Calculated properties

| Compound | Space group | Theory | Result |
|---|---|---|---|
| MgNiSn2 | Cmcm, orthorhombic | r2SCAN | Ni quadrupolar coupling constant C_Q (absolute value) 2.59 MHz; highest nuclear quadrupole resonance frequency of nickel 1.30 MHz; zz component of the Sn electric-field-gradient tensor in its principal axis system 10.0 ×10²¹ V/m²; EFG asymmetry parameter η at the Sn site 0.10 |
| Ti2Ni2Sb | P4/mbm | r2SCAN | Ni quadrupolar coupling constant C_Q (absolute value) 10.5 MHz; highest nuclear quadrupole resonance frequency of nickel 5.58 MHz; zz component of the Sb electric-field-gradient tensor in its principal axis system 1.87 ×10²¹ V/m²; EFG asymmetry parameter η at the Sb site 0.00; Sb quadrupolar coupling constant C_Q (absolute value) 24.6 MHz; highest nuclear quadrupole resonance frequency of antimony 7.39 MHz |
| K2InVCl6 | P-1 | r²SCAN+U+rVV10 | In quadrupolar coupling constant C_Q (absolute value) 49.7 MHz; highest nuclear quadrupole resonance frequency of indium 7.70 MHz; zz component of the V electric-field-gradient tensor in its principal axis system -8.58 ×10²¹ V/m²; EFG asymmetry parameter η at the V site 0.30; V quadrupolar coupling constant C_Q (absolute value) 10.8 MHz; highest nuclear quadrupole resonance frequency of vanadium 2.29 MHz |
| LaCoSi3 | I4mm, tetragonal | r2SCAN | Co quadrupolar coupling constant C_Q (absolute value) 22.5 MHz; highest nuclear quadrupole resonance frequency of cobalt 4.82 MHz |
| LaNiCuGa | R3m, rhombohedral | r2SCAN | Ni quadrupolar coupling constant C_Q (absolute value) 28.7 MHz; highest nuclear quadrupole resonance frequency of nickel 14.4 MHz; zz component of the Cu electric-field-gradient tensor in its principal axis system 7.58 ×10²¹ V/m²; EFG asymmetry parameter η at the Cu site 0.00; Cu quadrupolar coupling constant C_Q (absolute value) 40.3 MHz; highest nuclear quadrupole resonance frequency of copper 20.2 MHz |
| LaMgCuGa2 | I-4m2, tetragonal | r2SCAN | Mg quadrupolar coupling constant C_Q (absolute value) 3.22 MHz; highest nuclear quadrupole resonance frequency of magnesium 0.965 MHz; zz component of the Cu electric-field-gradient tensor in its principal axis system -0.76 ×10²¹ V/m²; EFG asymmetry parameter η at the Cu site 0.00; Cu quadrupolar coupling constant C_Q (absolute value) 4.06 MHz; highest nuclear quadrupole resonance frequency of copper 2.03 MHz |
| Rb2Cr2TiSe6 | C2/m | r²SCAN+rVV10 | Cr quadrupolar coupling constant C_Q (absolute value) 1.05 MHz; highest nuclear quadrupole resonance frequency of chromium 0.527 MHz; zz component of the Ti electric-field-gradient tensor in its principal axis system 0.26 ×10²¹ V/m²; EFG asymmetry parameter η at the Ti site 0.99; Ti quadrupolar coupling constant C_Q (absolute value) 1.53 MHz; highest nuclear quadrupole resonance frequency of titanium 0.293 MHz |
| NaAgInCl6 | P312, trigonal | r²SCAN+rVV10 | Cl quadrupolar coupling constant C_Q (absolute value) 24.6 MHz; highest nuclear quadrupole resonance frequency of chlorine 12.5 MHz |